Simulation summary

- HfZrO4 (space group Pc), S on O's site, polar orthorhombic phase, Hf and Zr in alternate (001) planes, charge -1, at a 3-fold site of O, C1 symmetry, atom: the defect's S, with 2 Zr, 2 Hf and 5 O as neighbours: r2SCAN on-site force constant along the stiffest axis (all other atoms fixed) 28.3 eV/Å², self-force constant along the middle principal axis with the rest of the lattice frozen 16.6 eV/Å², smallest eigenvalue of the on-site force-constant matrix with all other atoms held fixed 5.88 eV/Å²
- 4H-carborundum, complex formed by an interstitial O atom and a C interstitial, 4H polytype, charge -2, C1 symmetry, atom: the defect's C, with 1 O, 1 C and 2 Si as neighbours: r2SCAN on-site force constant along the stiffest axis (all other atoms fixed) 55.0 eV/Å², self-force constant along the middle principal axis with the rest of the lattice frozen 30.3 eV/Å², smallest eigenvalue of the on-site force-constant matrix with all other atoms held fixed 19.7 eV/Å²